Calculations on a free-standing β-Ga2O3 (-201) slab (C2/m phase) with 6 cation layers (p(2×1), on each face 1 O each exchanged for 2 Cl per 45 Å² cell, hkl on a = 12.2, b = 3.0, c = 5.8 Å) with r²SCAN+rVV10 (remark: not checked against measurements) yield a (d_1,2 − d_bulk)/d_bulk for cation planes numbered from the surface (mean over both sides of the slab) of -9.0 %, a (d_2,3 − d_bulk)/d_bulk for cation planes numbered from the surface (mean over both sides of the slab) of 1.8 % and a (d_3,4 − d_bulk)/d_bulk for cation planes numbered from the surface (mean over both sides of the slab) of 1.0 %.
Calculations on a freestanding Hf0.5Zr0.5O2 membrane with (110) faces and 7 cation layers, derived from the tetragonal P42/nmc polymorph (indices in the a, b, c = 3.6, 3.6, 5.2 Å setting, Hf/Zr alternating plane by plane, adsorbate-free) with r²SCAN+rVV10 (remark: this method missed its lab check; the film left that phase as it relaxed, and what it became depends on the search) yield a Δd_1,2/d_bulk (cation layers counted from the higher-vacuum-level face) of 5.4 % and a Δd_3,4/d_bulk (cation layers counted from the higher-vacuum-level face) of 4.6 %.